Calculated properties

[r²SCAN] Ca3Cu4Zn4(121) [Immm, orthorhombic]: surface energy = 0.86 J/m2
[r²SCAN+rVV10] Ga3Zr2(110) [Fdd2, orthorhombic]: surface energy = 2.00 J/m2
[r²SCAN] Ni2Se(110) [P4/nmm, tetragonal], non-spin-polarized (remark: perhaps lowered by a distortion): surface energy = 0.63 J/m2
[r²SCAN] Hf2Lu2O7(110) [C2/m, monoclinic]: surface energy = 1.35 J/m2